Simulation summary

When K_Te in alpha-TeO2 (#92) is calculated with r²SCAN, the nearest-neighbour K–O distance, charge state +1 is 2.51 Å, the K displacement from the ideal lattice site, charge state +1 is 0.58 Å, the nearest-neighbour K–O distance, charge state -1 is 2.50 Å, the K displacement from the ideal lattice site, charge state -1 is 0.64 Å, the nearest-neighbour K–O distance, charge state -3 is 2.53 Å and the K displacement from the ideal lattice site, charge state -3 is 0.63 Å.